First-principles data

| formula | space group | theory | result |
|---|---|---|---|
| yttrium copper selenide Y₂CuSe | Cmcm | DFT-r2SCAN | EFG Vzz (Cu) -4.84 ×10²¹ V/m²; EFG asymmetry (Cu) 0.52; unsigned quadrupole coupling constant (QCC) of Cu 25.7 MHz; highest Cu NQR frequency 13.4 MHz; EFG Vzz (Se) 1.05 ×10²¹ V/m²; EFG asymmetry (Se) 0.26 |
| GeH₂SI₂ | Cmc2₁ | r2SCAN+rVV10 | EFG Vzz (Ge) 8.43 ×10²¹ V/m²; EFG asymmetry (Ge) 0.20; unsigned quadrupole coupling constant (QCC) of Ge 40.0 MHz; highest Ge NQR frequency 6.64 MHz; EFG Vzz (H) 1.96 ×10²¹ V/m²; EFG asymmetry (H) 0.10 |
| KHg2AlS4 | I222 | r2SCAN+rVV10 | EFG Vzz (K) 0.66 ×10²¹ V/m²; EFG asymmetry (K) 0.12; unsigned quadrupole coupling constant (QCC) of K 0.958 MHz; highest K NQR frequency 0.480 MHz; EFG Vzz (Al) 0.173 ×10²¹ V/m²; EFG asymmetry (Al) 0.15 |
| intermetallic BaPt₂Zn₅ | Immm | DFT-r2SCAN | EFG Vzz (Ba) 10.9 ×10²¹ V/m²; EFG asymmetry (Ba) 0.98; unsigned quadrupole coupling constant (QCC) of Ba 62.0 MHz; highest Ba NQR frequency 35.6 MHz |
| AlGeTe₃ | Cmc2₁ | r2SCAN+rVV10 | EFG Vzz (Al) -1.07 ×10²¹ V/m²; EFG asymmetry (Al) 0.24; unsigned quadrupole coupling constant (QCC) of Al 3.81 MHz; highest Al NQR frequency 1.13 MHz; EFG Vzz (Ge) -1.13 ×10²¹ V/m²; EFG asymmetry (Ge) 0.70 |
| sodium lead neptunium sulfide Na₂PbNpS₄ | P2/m | DFT-r2SCAN | EFG Vzz (Pb) 4.12 ×10²¹ V/m²; EFG asymmetry (Pb) 0.06 |
| intermetallic VZn₁₃ | C2/m | DFT-r2SCAN | EFG Vzz (V) -2.66 ×10²¹ V/m²; EFG asymmetry (V) 0.32; unsigned quadrupole coupling constant (QCC) of V 3.35 MHz; highest V NQR frequency 0.710 MHz |
| BaMgAgGa2 | Imm2 | DFT-r2SCAN | EFG Vzz (Ba) 5.17 ×10²¹ V/m²; EFG asymmetry (Ba) 0.63; unsigned quadrupole coupling constant (QCC) of Ba 29.5 MHz; highest Ba NQR frequency 15.7 MHz; EFG Vzz (Mg) 0.63 ×10²¹ V/m²; EFG asymmetry (Mg) 0.51 |
| intermetallic SrRhPdSn₂ | I-4m2 | DFT-r2SCAN | EFG Vzz (Pd) 2.59 ×10²¹ V/m²; EFG asymmetry (Pd) 0.00; unsigned quadrupole coupling constant (QCC) of Pd 41.4 MHz; highest Pd NQR frequency 12.4 MHz; EFG Vzz (Sn) 9.74 ×10²¹ V/m²; EFG asymmetry (Sn) 0.78 |
| thallium strontium uranium selenide Tl₂Sr₂USe₆ | C2/m | r2SCAN+rVV10 | EFG Vzz (U) 2.78 ×10²¹ V/m²; EFG asymmetry (U) 0.55 |
| Na₂AgAsO₄ | Pmn2₁ | DFT-r2SCAN | EFG Vzz (Na) 0.40 ×10²¹ V/m²; EFG asymmetry (Na) 0.96; unsigned quadrupole coupling constant (QCC) of Na 0.997 MHz; highest Na NQR frequency 0.570 MHz; EFG Vzz (Ag) -4.82 ×10²¹ V/m²; EFG asymmetry (Ag) 0.99 |
| intermetallic ScZr₅Ga₃ | P6₃/mcm | DFT-r2SCAN | EFG Vzz (Sc) 1.04 ×10²¹ V/m²; EFG asymmetry (Sc) 0.00; unsigned quadrupole coupling constant (QCC) of Sc 5.53 MHz; highest Sc NQR frequency 1.18 MHz; EFG Vzz (Ga) 1.52 ×10²¹ V/m²; EFG asymmetry (Ga) 0.62 |
| cesium potassium thallium antimonide Cs₂KTlSb₂ | Ibam | r2SCAN+rVV10 | EFG Vzz (Cs) -6.82 ×10²¹ V/m²; EFG asymmetry (Cs) 0.25; unsigned quadrupole coupling constant (QCC) of Cs 0.565 MHz; highest Cs NQR frequency 0.120 MHz; EFG Vzz (K) 2.05 ×10²¹ V/m²; EFG asymmetry (K) 0.52 |
| ScPSe | P4/nmm | DFT-r2SCAN | EFG Vzz (Sc) 2.05 ×10²¹ V/m²; EFG asymmetry (Sc) 0.00; unsigned quadrupole coupling constant (QCC) of Sc 10.9 MHz; highest Sc NQR frequency 2.33 MHz; EFG Vzz (P) -12.8 ×10²¹ V/m²; EFG asymmetry (P) 0.00 |
| RbNaZrBr6 | P-31c | r2SCAN+rVV10 | EFG Vzz (Rb) -0.32 ×10²¹ V/m²; EFG asymmetry (Rb) 0.00; unsigned quadrupole coupling constant (QCC) of Rb 1.03 MHz; highest Rb NQR frequency 0.517 MHz; EFG Vzz (Na) 0.14 ×10²¹ V/m²; EFG asymmetry (Na) 0.00 |
| hafnium titanium carbide HfTiC₂ | R-3m | DFT-r2SCAN | EFG Vzz (Hf) 2.19 ×10²¹ V/m²; EFG asymmetry (Hf) 0.00; unsigned quadrupole coupling constant (QCC) of Hf 178 MHz; highest Hf NQR frequency 38.2 MHz; EFG Vzz (Ti) -0.39 ×10²¹ V/m²; EFG asymmetry (Ti) 0.00 |
| intermetallic MgMoSn₄ | I4/mcm | DFT-r2SCAN | EFG Vzz (Mg) -2.81 ×10²¹ V/m²; EFG asymmetry (Mg) 0.00; unsigned quadrupole coupling constant (QCC) of Mg 13.5 MHz; highest Mg NQR frequency 4.06 MHz; EFG Vzz (Mo) 5.17 ×10²¹ V/m²; EFG asymmetry (Mo) 0.00 |
| Na2ZnF5 | Immm | DFT-r2SCAN | EFG Vzz (Na) 0.71 ×10²¹ V/m²; EFG asymmetry (Na) 0.73; unsigned quadrupole coupling constant (QCC) of Na 1.78 MHz; highest Na NQR frequency 0.968 MHz; EFG Vzz (Zn) -1.34 ×10²¹ V/m²; EFG asymmetry (Zn) 0.38 |
| zinc difluoride | P4₂/nmc | DFT-r2SCAN | EFG Vzz (Zn) 4.96 ×10²¹ V/m²; EFG asymmetry (Zn) 0.00; unsigned quadrupole coupling constant (QCC) of Zn 14.6 MHz; highest Zn NQR frequency 4.39 MHz; EFG Vzz (F) 7.60 ×10²¹ V/m²; EFG asymmetry (F) 0.50 |
| intermetallic ZrTiPdAu | P4mm | DFT-r2SCAN | EFG Vzz (Zr) 1.88 ×10²¹ V/m²; EFG asymmetry (Zr) 0.00; unsigned quadrupole coupling constant (QCC) of Zr 7.98 MHz; highest Zr NQR frequency 2.39 MHz; EFG Vzz (Ti) 1.52 ×10²¹ V/m²; EFG asymmetry (Ti) 0.00 |
| barium strontium palladium phosphide BaSrPd₂P₂ | P-3m1 | DFT-r2SCAN | EFG Vzz (Ba) -10.9 ×10²¹ V/m²; EFG asymmetry (Ba) 0.00; unsigned quadrupole coupling constant (QCC) of Ba 62.3 MHz; highest Ba NQR frequency 31.1 MHz; EFG Vzz (Sr) -2.97 ×10²¹ V/m²; EFG asymmetry (Sr) 0.00 |
| iron tin fluoride FeSnF₄ | P2₁/c | r2SCAN+U | EFG Vzz (Fe) 15.0 ×10²¹ V/m²; EFG asymmetry (Fe) 0.58; EFG Vzz (Sn) 5.43 ×10²¹ V/m²; EFG asymmetry (Sn) 0.74 |
| Cr2MnC2 | Cmcm | DFT-r2SCAN | EFG Vzz (Cr) 1.02 ×10²¹ V/m²; EFG asymmetry (Cr) 0.97; unsigned quadrupole coupling constant (QCC) of Cr 3.68 MHz; highest Cr NQR frequency 2.11 MHz; EFG Vzz (Mn) -1.33 ×10²¹ V/m²; EFG asymmetry (Mn) 0.21 |
| intermetallic MgPd₂Zn₃ | C2/c | DFT-r2SCAN | EFG Vzz (Mg) -0.88 ×10²¹ V/m²; EFG asymmetry (Mg) 0.62; unsigned quadrupole coupling constant (QCC) of Mg 4.23 MHz; highest Mg NQR frequency 1.19 MHz; EFG Vzz (Pd) -2.55 ×10²¹ V/m²; EFG asymmetry (Pd) 0.71 |
| intermetallic Ti₂VCu | P4/mmm | DFT-r2SCAN | EFG Vzz (Ti) 0.96 ×10²¹ V/m²; EFG asymmetry (Ti) 0.48; unsigned quadrupole coupling constant (QCC) of Ti 5.76 MHz; highest Ti NQR frequency 1.20 MHz; EFG Vzz (V) 2.98 ×10²¹ V/m²; EFG asymmetry (V) 0.00 |
| intermetallic SrPdAuAl₂ | P4/nmm | DFT-r2SCAN | EFG Vzz (Sr) 1.68 ×10²¹ V/m²; EFG asymmetry (Sr) 0.00; unsigned quadrupole coupling constant (QCC) of Sr 12.4 MHz; highest Sr NQR frequency 2.07 MHz; EFG Vzz (Pd) -0.54 ×10²¹ V/m²; EFG asymmetry (Pd) 0.00 |
| BaYb2Mo4O16 | C2/c | DFT-r2SCAN | EFG Vzz (Ba) -14.4 ×10²¹ V/m²; EFG asymmetry (Ba) 0.65; unsigned quadrupole coupling constant (QCC) of Ba 82.2 MHz; highest Ba NQR frequency 43.9 MHz |
| strontium manganese sulfide Sr₅MnS₆ | C2/m | r2SCAN+rVV10 | EFG Vzz (Mn) -0.58 ×10²¹ V/m²; EFG asymmetry (Mn) 0.23; unsigned quadrupole coupling constant (QCC) of Mn 4.66 MHz; highest Mn NQR frequency 1.38 MHz |
| MnSc3Se6 | R3 | DFT-r2SCAN | EFG Vzz (Mn) -0.20 ×10²¹ V/m²; EFG asymmetry (Mn) 0.00; unsigned quadrupole coupling constant (QCC) of Mn 1.61 MHz; highest Mn NQR frequency 0.484 MHz |
| intermetallic Fe₂IrPt₈ | C2/m | DFT-r2SCAN | EFG Vzz (Fe) 1.29 ×10²¹ V/m²; EFG asymmetry (Fe) 0.75 |
| benavidesite (Pb₄MnSb₆S₁₄) | - | DFT-r2SCAN | EFG Vzz (Mn) -6.24 ×10²¹ V/m²; EFG asymmetry (Mn) 0.47; unsigned quadrupole coupling constant (QCC) of Mn 49.8 MHz; highest Mn NQR frequency 14.4 MHz |
| strontium praseodymium copper selenide SrPrCuSe₃ | Pnma | r2SCAN+rVV10 | EFG Vzz (Sr) -1.95 ×10²¹ V/m²; EFG asymmetry (Sr) 0.18; unsigned quadrupole coupling constant (QCC) of Sr 14.3 MHz; highest Sr NQR frequency 2.39 MHz; EFG Vzz (Cu) -0.85 ×10²¹ V/m²; EFG asymmetry (Cu) 0.22 |